Calculated properties

Task: estimate the r2SCAN with HSE06 band edges result for Va$_{O}$ in LiCuO (I4/mmm, #139) (growth conditions most conducive to defect formation).
Answer: formation energy with Fermi level at valence band top (charge 0) 2.56 eV and formation energy with Fermi level at valence band top (charge -1) 5.23 eV

Task: estimate the r2SCAN+rVV10 with HSE06 band edges result for Cl$_{S}$ in HfP$_{2}$S$_{6}$ (Fdd2, #43) (16b lattice site, (x, y, z) = (0.01, 0.27, 0.33), growth limit where this defect forms most easily).
Answer: formation energy with Fermi level at valence band top (charge +1) -0.37 eV and formation energy with Fermi level at valence band top (charge -1) 2.60 eV

Task: estimate the r2SCAN with HSE06 band edges result for F on O's site in BaBi2O6 (P-31m) (in equilibrium with the phases into which the crystal would decompose).
Answer: formation energy with Fermi level at valence band top (charge +1) -1.18 eV

Q: What does r2SCAN+rVV10 with HSE06 band edges give for Va$_{Mg}$ in MgHgTe$_{2}$ (I-42d, #122) (growth conditions most conducive to defect formation) (remark: further charges may be stable)?
A: The formation energy with Fermi level at valence band top (charge +2) is 0.82 eV, the formation energy with Fermi level at valence band top (charge 0) is 1.46 eV, the formation energy with Fermi level at valence band top (charge -1) is 2.09 eV and the formation energy with Fermi level at valence band top (charge -2) is 2.73 eV.

Q: What does r2SCAN+rVV10 with HSE06 band edges give for Mg on Dy's site in DyPSe3S (P-1) (in the growth that favours it most) (remark: further charges may be stable)?
A: The formation energy with Fermi level at valence band top (charge +3) is 1.25 eV, the formation energy with Fermi level at valence band top (charge 0) is 1.10 eV and the formation energy with Fermi level at valence band top (charge -1) is 1.96 eV.

Q: What does r2SCAN+rVV10 with HSE06 band edges give for Mg$_{Ga}$ in GaAlTe$_{3}$ (Cc, #9) (growth conditions most conducive to defect formation)?
A: The formation energy with Fermi level at valence band top (charge 0) is 1.01 eV and the formation energy with Fermi level at valence band top (charge -1) is 1.06 eV.

Q: What does r2SCAN with HSE06 band edges give for Va$_{O}$ in La$_{3}$NbO$_{7}$ (Cmcm, #63) (16h position, fractional coordinates 0.12, 0.31, 0.53, optimal growth conditions for forming this defect) (remark: further charges may be stable; The perfect crystal gains by a distortion that a defect or a carrier set off in another calculation, so it is probably unstable at 0 K, and these numbers are for the undistorted form)?
A: The formation energy with Fermi level at valence band top (charge +2) is -6.69 eV and the formation energy with Fermi level at valence band top (charge +1) is -3.06 eV.

Q: What does r2SCAN with HSE06 band edges give for F$_{O}$ in RbSmO$_{2}$ (R-3m, #166) (growth conditions most conducive to defect formation) (remark: further charges may be stable)?
A: The formation energy with Fermi level at valence band top (charge +1) is -2.64 eV.

Task: estimate the r2SCAN with HSE06 band edges result for Zr on La's site in La2WO6 (Pmn21) (site 2a at 0 0.04 0, in the growth that favours it most) (remark: further charges may be stable).
Answer: formation energy with Fermi level at valence band top (charge +1) -2.90 eV and formation energy with Fermi level at valence band top (charge 0) 0.53 eV

Task: estimate the r2SCAN+rVV10 with HSE06 band edges result for Te$_{Se}$ in SbAsTeSe$_{2}$ (R3m, #160) (Wyckoff position 3a at (0, 0, 0.39), chemical potentials most favourable to the defect).
Answer: formation energy with Fermi level at valence band top (charge 0) 0.04 eV

Q: What does r2SCAN with HSE06 band edges give for Va$_{O}$ in monoclinic Ag$_{2}$CO$_{3}$ (Wyckoff position 4f (0.29, 0.63, 0.41), chemical potentials set by the host's decomposition products) (remark: further charges may be stable)?
A: The formation energy with Fermi level at valence band top (charge 0) is 2.32 eV.

Task: estimate the r2SCAN with HSE06 band edges result for Sn on Li's site in Li2CdSnS4 (Pmn21) (in the growth that favours it most).
Answer: formation energy with Fermi level at valence band top (charge +3) -2.74 eV, formation energy with Fermi level at valence band top (charge +2) -1.75 eV, formation energy with Fermi level at valence band top (charge +1) -0.67 eV, formation energy with Fermi level at valence band top (charge 0) 2.06 eV and formation energy with Fermi level at valence band top (charge -1) 4.57 eV

Q: What does r2SCAN with HSE06 band edges give for Mg$_{i}$ in rutile SnO$_{2}$ (growth conditions most conducive to defect formation) (remark: further charges may be stable)?
A: The formation energy with Fermi level at valence band top (charge +2) is -3.43 eV, the formation energy with Fermi level at valence band top (charge +1) is -0.69 eV and the formation energy with Fermi level at valence band top (charge 0) is 2.12 eV.

Task: estimate the r2SCAN with HSE06 band edges result for H$_{i}$ in AgNiSbS$_{3}$ (P2$_{1}$2$_{1}$2$_{1}$, #19) (growth conditions most conducive to defect formation) (remark: further charges may be stable).
Answer: formation energy with Fermi level at valence band top (charge +1) 0.34 eV, formation energy with Fermi level at valence band top (charge 0) 1.48 eV and formation energy with Fermi level at valence band top (charge -1) 2.59 eV

Task: estimate the r2SCAN with HSE06 band edges result for interstitial O in Ag2GeO3 (P212121) (in equilibrium with the phases into which the crystal would decompose).
Answer: formation energy with Fermi level at valence band top (charge -1) 2.18 eV and formation energy with Fermi level at valence band top (charge -2) 3.99 eV

Q: What does r2SCAN with HSE06 band edges give for Er on Zr's site in Hf7ZrO16 (P1) (in the growth that favours it most)?
A: The formation energy with Fermi level at valence band top (charge +1) is 1.27 eV, the formation energy with Fermi level at valence band top (charge 0) is 1.63 eV and the formation energy with Fermi level at valence band top (charge -1) is 2.43 eV.